r²SCAN+rVV10 predicts that a loss peak (mostly the Si-H stretch of SiH bonded to three Si) in the infrared difference spectrum (after less before, reacting groups only, field normal to the surface, 20 cm-1 line width) of the step GeH3* → GeH* + H2(g) (at two bonded surface atoms (Si-GeH3 and Si-H)) on otherwise H-terminated Si(110) (simulation cell of 1.3 nm²) (remark: not checked against measurements; this method's intensities are noisy on Si and Ge, and weak ones by twofold or more; the product may have lower forms) has an infrared intensity lost (per cell, as that of one line of the same height) of 7.3 km/mol.
r²SCAN+rVV10 predicts that a loss peak (mostly the P-H stretch of PH bonded to Ga, In and P) in the infrared difference spectrum (after less before, reacting groups only, field normal to the surface, 20 cm-1 line width) of the step PH3(g) + H* → PH2* + H2(g) (at a surface P atom; with one H on each dimer) on H-covered In0.5Ga0.5P(001)-2×2 (simulation cell of 1.3 nm²) (remark: not checked against measurements; the product may have lower forms) has an infrared intensity lost (per cell, as that of one line of the same height) of 1.4 km/mol.
r²SCAN+rVV10 predicts that a loss peak (mostly the O-H stretch of OH bonded to Hf) in the infrared difference spectrum (after less before, reacting groups only, field normal to the surface, 20 cm-1 line width) of the step O-H* + HfI4 → O-HfI3* + HI on hydroxylated monoclinic HfO2(-111), with 2.3 terminal OH and 2.3 bridging OH per nm² (1.3 nm² cell) (remark: not checked against measurements; the product may have lower forms) has an infrared intensity lost (per cell, as that of one line of the same height) of 37 km/mol.
r²SCAN+rVV10 predicts that a loss peak (mostly the Ge-H stretch of GeH bonded to three Ge) in the infrared difference spectrum (after less before, reacting groups only, field normal to the surface, 20 cm-1 line width) of the step Ge-H* + HfCl4 → Ge-Cl* + HfHCl3 on H–Ge(100)(2×1) with one Ge–H bond per dimer atom (simulation cell of 1.3 nm²) (remark: not checked against measurements; this method's intensities are noisy on Si and Ge, and weak ones by twofold or more; the product may have lower forms) has an infrared intensity lost (per cell, as that of one line of the same height) of 28 km/mol.
r²SCAN+rVV10 predicts that a loss peak (mostly the bend of NH bonded to two Si) in the infrared difference spectrum (after less before, reacting groups only, field normal to the surface, 20 cm-1 line width) of the step N-H* + Hf(NMe2)4 → N-Hf(NMe2)3* + HNMe2 on β-Si3N4(0001) with 6.0 NH2 and 6.0 NH per nm² (1.5 nm² cell) (remark: not checked against measurements; the product may have lower forms) has an infrared intensity lost (per cell, as that of one line of the same height) of 14 km/mol.
r²SCAN+rVV10 predicts that a loss peak (mostly the rock of CH3 bonded to N) in the infrared difference spectrum (after less before, reacting groups only, field normal to the surface, 20 cm-1 line width) of the step NMe2* + H* → HNMe2 (earlier: HNMe2 dissociates at a bond to H) on pristine Ru(0001) (simulation cell of 1.0 nm²) (remark: not checked against measurements; the product may have lower forms) has an infrared intensity lost (per cell, as that of one line of the same height) of 5.7 km/mol.
r²SCAN+rVV10 predicts that a loss peak (mostly the scissor of NH2 bonded to Si; the lower in wavenumber of 2 such) in the infrared difference spectrum (after less before, reacting groups only, field normal to the surface, 20 cm-1 line width) of the step N-H* + HfCl4 → N-HfCl3* + HCl on SiO2(101) (α-cristobalite, 4.9 NH2/nm²) (simulation cell of 1.6 nm²) (remark: not checked against measurements; one of several forms of this termination; the product may have lower forms) has an infrared intensity lost (per cell, as that of one line of the same height) of 57 km/mol.
r²SCAN+rVV10 predicts that a loss peak (mostly the Si-H stretch of SiH bonded to two Ge and Si) in the infrared difference spectrum (after less before, reacting groups only, field normal to the surface, 20 cm-1 line width) of the step Si-H* + MoO2Cl2 → Si-MoO2Cl* + HCl on hydrogen-terminated Si0.5Ge0.5(100) (2×1 reconstruction, one hydrogen atom at each end of every dimer) (simulation cell of 1.2 nm²) (remark: not checked against measurements; this method's intensities are noisy on Si and Ge, and weak ones by twofold or more; one random arrangement of the alloy; the product may have lower forms) has an infrared intensity lost (per cell, as that of one line of the same height) of 17 km/mol.
r²SCAN+rVV10 predicts that a loss peak (mostly the O-H stretch of OH bonded to two Zr) in the infrared difference spectrum (after less before, reacting groups only, field normal to the surface, 20 cm-1 line width) of the step O-H* + SiMe3(NMe2) → O-SiMe3* + HNMe2 on hydroxyl-covered monoclinic ZrO2(-111) with 4.5 bridged OH groups per nm² (simulation cell of 1.3 nm²) (remark: not checked against measurements; the product may have lower forms) has an infrared intensity lost (per cell, as that of one line of the same height) of 9.3 km/mol.
r²SCAN+rVV10 gives a loss peak (mostly the O-H stretch of OH bonded to two Al; the higher in wavenumber of 2 such) in the infrared difference spectrum (after less before, reacting groups only, field normal to the surface, 20 cm-1 line width) of the step O-H* + SiMe2(NMe2)2 → O-SiMe2(NMe2)* + HNMe2 on surface-hydroxylated α-Al2O3(0001) with bridge-bonded OH at an areal density of 15.3 nm⁻² (simulation cell of 1.4 nm²) (remark: not checked against measurements; the product may have lower forms) an infrared intensity lost (per cell, as that of one line of the same height) of 24 km/mol.
r²SCAN+rVV10 gives a loss peak (mostly the Si-H stretch of SiH bonded to three C) in the infrared difference spectrum (after less before, reacting groups only, field normal to the surface, 20 cm-1 line width) of the step Si-H* + MoO2Cl2 → Si-MoO2Cl* + HCl on 4H-SiC(0001) with 1 ML of H atop the surface Si atoms (simulation cell of 1.0 nm²) (remark: not checked against measurements; the product may have lower forms) an infrared intensity lost (per cell, as that of one line of the same height) of 80 km/mol.